[HSE06] Au5In [P2/m]: atomic volume = 18.1 Å3/atom
[WC] tetragonal ordered Sr₀.₈Ca₀.₂S [I4/mmm]: bulk modulus K = 56 GPa